clean molybdenum (110) surface, reaction [C2H5O]* + Hf(NMe2)4 → NMe2* + [C2H5O]Hf(NMe2)3 (Hf(NMe2)4 = tetrakis(dimethylamido)hafnium) at a full inhibitor layer of ethanol (bound by EtOH → C2H5O* + ½ H2; 5.9 per nm²), 1.54 nm² supercell by r2SCAN+rVV10 (remark: an unconfirmed saddle) => QTAIM charge of the reacting Mo atom at the transition state 0.38 e, QTAIM charge of the reacting O atom at the transition state -1.21 e, QTAIM charge of the reacting Hf atom at the transition state 2.43 e, QTAIM charge of the reacting N atom at the transition state -1.18 e
monolayer MoS2, with one top S in 16 missing, etch step SOCl2(g) → Cl (on 3 Mo) + SOCl (near the surface, with no covalent bond to it) (SOCl2 breaking its S-Cl bond), 1.40 nm² cell by r2SCAN+rVV10 (remark: charges from the smooth valence density) => AIM atomic charge of the reacting Mo at the TS geometry 1.18 e, AIM atomic charge of the reacting Cl at the TS geometry -0.41 e
Mo(CO)6-treated amorphous TiO2 (4.1 OH/nm², Mo(CO)5 adsorbed, CO released), reaction Mo(CO)5* + H2 → Mo(CO)4(H2)* + CO, 1.46 nm² supercell by r2SCAN+rVV10 (remark: one patch of a glass that a learned potential made) => QTAIM charge of the reacting Mo atom at the transition state 1.45 e, QTAIM charge of the reacting C atom at the transition state 1.18 e
clean tungsten (110) surface, reaction Mo(CO)6 → Mo(CO)5* + CO* at a full inhibitor layer of bis(dimethylamino)dimethylsilane (bound by SiMe2(NMe2)2 → SiC4H12N* + C2H6N*; 1.3 per nm²), 1.48 nm² supercell by r2SCAN+rVV10 (remark: other bonds change too; the inhibitors move aside, over an unknown barrier) => QTAIM charge of the reacting Mo atom at the transition state 1.34 e, QTAIM charge of the reacting C atom at the transition state 0.20 e
a-SiO2 (4.1 OH/nm²), reaction O-H* + MoCp2H2 → O-MoH(C5H5)2* + H2 (MoCp2H2 = bis(cyclopentadienyl)dihydridomolybdenum), 1.45 nm² supercell by r2SCAN+rVV10 (remark: one patch of a glass that a learned potential made; the reference surface relaxed to a lower form; the slab has a lower form; the surface rearranged as it relaxed) => QTAIM charge of the reacting Mo atom at the transition state 1.47 e
a-Al2O3 (7.2 OH/nm²), reaction O-H* + Mo(NtBu)2(NMe2)2 → O-Mo(NtBu)(NHtBu)(NMe2)2* (Mo(NtBu)2(NMe2)2 = bis(tert-butylimido)bis(dimethylamido)molybdenum), 2.22 nm² supercell by r2SCAN+rVV10 (remark: one patch of a glass that a learned potential made; the slab has a lower form) => QTAIM charge of the reacting Mo atom at the transition state 2.36 e, QTAIM charge of the reacting N atom at the transition state -1.16 e
clean platinum (111) surface, reaction MoCl5 → MoCl4* + Cl* at a full inhibitor layer of bis(dimethylamino)dimethylsilane (bound by SiMe2(NMe2)2 → SiC6H17N2* + ½ H2; 1.2 per nm²), 1.67 nm² supercell by r2SCAN+rVV10 => QTAIM charge of the reacting Mo atom at the transition state 1.70 e, QTAIM charge of the reacting Cl atom at the transition state -0.47 e
wurtzite CoO(0001) with 5.7 bridging OH per nm² (a model of cobalt's native oxide), reaction O-H* + MoOF4 → O-MoF4(OH)*, 1.40 nm² cell by r2SCAN+rVV10 (remark: other bonds change too) => QTAIM charge of the reacting Mo atom at the transition state 2.77 e
bare Cu(111), reaction MoO2Cl2 → MoO2Cl* + Cl* at a full inhibitor layer of ethanol (bound by EtOH → C2H5O* + ½ H2; 4.7 per nm²), less one molecule per cell,, 1.48 nm² cell by r2SCAN+rVV10 (remark: the inhibitors move aside, over an unknown barrier) => QTAIM charge of the reacting Mo atom at the transition state 2.01 e, QTAIM charge of the reacting Cl atom at the transition state -0.60 e
β-phase Si3N4(0001) covered by 6.0 OH and 6.0 NH per nm², reaction O-H* + MoCp2H2 → O-MoH(C5H5)2* + H2 (MoCp2H2 = bis(cyclopentadienyl)dihydridomolybdenum), 1.50 nm² supercell by r2SCAN+rVV10 (remark: the slab has a lower form) => QTAIM charge of the reacting Mo atom at the transition state 1.47 e